DFT results

compound & system & theory & remark & result \\
\hline
amorphous In-Ga-Zn-O (In:Ga:Zn = 2:2:1) & O atom (bonded to 1 In and 2 Ga at 1.82 to 2.12 Å), sample 5, generated by quenching, no defect introduced & HSE06 on r2SCAN geometries & such values missed their lab check; a learned potential made the glass & electric quadrupole coupling constant C_Q of the O-17 nucleus 4.66 MHz \\
N_O defect in melt-quenched amorphous InGaZnO₄ (quench rate: 3 K/ps) & O site originally coordinated by Ga (1.84 Å) and two In (2.06 and 2.12 Å) & HSE06 & a learned potential made the glass; not checked against measurements, and a related check on crystals missed; a single hole may be bound too weakly; one site in one model & effective U of the defect 0.25 eV \\
nitrogen incorporated in place of oxygen in an amorphous oxide of In, Ga and Zn in the atomic ratio 1:3:2 & Fermi energy at the conduction band edge, ½N₂ and ½O₂ reference states, O site formerly bound to Ga (1.84 Å), Zn (1.89 Å), In (2.16 Å) & r2SCAN & a learned potential made the glass; not checked against measurements, and a related check on crystals missed; one site in one model; may include the glass's own relaxation & E_form, charge state +1 5.66 eV; E_form, charge state -1 3.92 eV \\
hexagonal wurtzite Al₀.₆₇Sc₀.₃₃N with a cation-site Be fraction of 8.33% and an anion-site O fraction of 8.33% & relaxed lattice parameters and positions (zero stress), one Al₂₈Sc₁₆Be₄N₄₄O₄ SQS, no configurational averaging & PBEsol & - & static dielectric constant in the c-plane, strain-clamped 10.07; low-frequency dielectric constant for E ∥ c, clamped cell 16.01 \\
gaseous Ti(NH2) & name: amidotitanium & ωB97X-D3(BJ) & - & q_Hirshfeld(Ti) 0.24 e; total Hirshfeld charge of the coordinated NH2 group -0.24 e; Hirshfeld spin population on the Ti atom 2.95; Hirshfeld spin density on the amido ligand 0.06 \\
the gas-phase dissociative ionization e⁻ + GaCl2(OH2) → GaCl2⁺ + H2O + 2 e⁻ & - & PBE0-D3(BJ)//ωB97X-D3(BJ) & not checked against measurements & reaction threshold energy from thermochemistry at 0 K 8.75 eV \\
CHF3 adsorbed on fluorinated rutile TiO2(110), with 5.2 terminal F and 5.2 bridging F per nm² & coverage 0.87 per nm², intact & RPBE-D3//r2SCAN+rVV10 & not checked against measurements; depends on the slab's thickness; the surface is metastable, as it has a lower form & binding energy to the surface (negative if bound) -0.15 eV \\
amorphous In-Ga-Zn-O (In:Ga:Zn = 1:1:2) & 18 Ga atoms, sample 1, generated by quenching, no defect introduced & LAK on r2SCAN geometries & such values missed their lab check; a learned potential made the glass & absolute gallium-71 quadrupolar coupling C_Q averaged over all gallium atoms 16.6 MHz; average magnitude of C_Q(⁷¹Ga) for the 15 Ga atoms bonded to 4 O 16.3 MHz; average magnitude of C_Q(⁷¹Ga) for the 3 Ga atoms bonded to 5 O 17.8 MHz \\